Computed values

With optB88-vdW//rev-vdW-DF2, we obtain for the reaction Al(CH3)2* → Al(CH3)* + CH3* on Cu(111) (remark: the same calculation in rev-vdW-DF2 missed its lab check) an activation barrier from the adsorbed reactant of 0.59 eV.
Calculations on SiCl₂I₂_ads → SiCl₂I_ads + I_ads on silicon-terminated NiSi₂(111) with r²SCAN+rVV10//rev-vdW-DF2 (remark: the same calculation in rev-vdW-DF2 missed its lab check) yield an activation barrier from the adsorbed reactant of 0.47 eV and an energy of the transition state relative to the gas-phase reactant of -0.14 eV.
With optB88-vdW//rev-vdW-DF2, we obtain for the splitting of surface-bound HF into adsorbed fluorine and hydrogen atoms on Ru(0001) (remark: the same calculation in rev-vdW-DF2 missed its lab check) an activation barrier from the adsorbed reactant of 0.38 eV and an energy of the transition state relative to the gas-phase reactant of 0.15 eV.
Calculations on CH₃NH₂_ads → CH₂NH₂_ads + H_ads on silicon-terminated Mo₃Si(110) with r²SCAN+rVV10//rev-vdW-DF2 (remark: the same calculation in rev-vdW-DF2 missed its lab check) yield an activation barrier from the adsorbed reactant of 1.55 eV and an energy of the transition state relative to the gas-phase reactant of 0.18 eV.
Calculations on CH₂CH₂OH* → CH₂CHOH* + H* on Pt(111) with r²SCAN+rVV10//rev-vdW-DF2 (remark: the same calculation in rev-vdW-DF2 missed its lab check) yield an activation barrier from the adsorbed reactant of 0.52 eV.
Calculations on N(CH₃)₂* → CH₃NCH₂* + H* on Ir(111) with RPBE//rev-vdW-DF2 yield an activation barrier from the adsorbed reactant of 0.46 eV.
Calculations on the reaction CHNH* → HCN* + H* on Si/Ti-terminated C54-TiSi2(131) (axes a < b < c) with rev-vdW-DF2 (remark: this method missed its lab check) yield an activation barrier from the adsorbed reactant of 1.05 eV.
With r²SCAN+rVV10//rev-vdW-DF2, we obtain for Br atom transfer from adsorbed SiHBr to the Si-terminated (112) surface of tetragonal WSi₂, leaving SiH* (remark: the same calculation in rev-vdW-DF2 missed its lab check; the surface itself rearranges) an activation barrier from the adsorbed reactant of 0.18 eV.
With rev-vdW-DF2, we obtain for the reaction CH2NH* → CH2N* + H* on Si-terminated TaSi2(10-12) (remark: this method missed its lab check; the surface itself rearranges) an activation barrier from the adsorbed reactant of 0.89 eV and an energy of the transition state relative to the gas-phase reactant of -1.15 eV.
With rev-vdW-DF2, we obtain for decomposition of surface-bound SiHCH₃ to CH₃* and SiH* on Ru/Si-terminated CsCl-type RuSi (110) (remark: this method missed its lab check) an activation barrier from the adsorbed reactant of 1.11 eV.
Calculations on Rh(acac)2(ad) → Rh(CH₃C(O)CHC(CH₂)O)(acac)(ad) + H(ad) on the (111) face of rhodium (acac: acetylacetonate) with rev-vdW-DF2 (remark: this method missed its lab check) yield an activation barrier from the adsorbed reactant of 0.42 eV.
With RPBE//rev-vdW-DF2, we obtain for the elementary step AlH₂(N(CH₃)₂)* → AlH₂* + N(CH₃)₂* over the Al/Sc-terminated Al₃Sc(111) slab an activation barrier from the adsorbed reactant of 0.84 eV and an energy of the transition state relative to the gas-phase reactant of -0.26 eV.